Calculated properties

Crystal	Space group	Theory	Modulus of rigidity (Hill average) [GPa]	Polycrystalline Young's modulus (Hill) [GPa]	Maximum zone-centre phonon frequency ω_max of the modelled cell [cm^-1]	Mixing enthalpy with respect to Cmce Zn₃V₂O₈ and Cmce Ni₃V₂O₈ [meV atom⁻¹]	Polycrystalline Poisson's ratio ν (Hill average)	Longitudinal wave speed cL in a polycrystal [km/s]
V₂Ni₂ZnO₈	Cmce, No. 64	MACE-MPA-0 (machine-learned potential)	55.61	143.6	859.6	2.688	0.291	6.392